According to LDA, Sr2Pt2AlGa3Si2 (C2) (remark: doubtful: it includes the strain energy of another functional's geometry) has an energy of mixing from SrPtAl2Si and SrPtGa2Si in the I4mm structure of 2.858 meV/atom.